Computed values

WZrSb2Cl2 (P-6m2, No. 187) by PBE => density of electronic states g(E) within roughly 0.2 eV on either side of the Fermi level 0.485 states/eV per atom
Cd2C (Fm-3m, No. 225) by PBEsol => density of electronic states g(E) within roughly 0.2 eV on either side of the Fermi level 0.127 states/eV per atom